Calculated properties

Ge segregated to the (21-31) twin boundary of hcp Ru, areal solute density 1/0.93 nm⁻² by r2SCAN meta-GGA (remark: this method missed its lab check) -> segregation energy from a substitutional site in bulk Ru (negative if bound) (most stable site) -1.05 eV